First-principles data

Q: What does GGA-PBEsol give for tetragonal ordered Al$_{0.25}$Sc$_{0.25}$In$_{0.5}$N [#119] (remark: doubtful)?
A: The conduction-band effective mass is 0.16 m₀.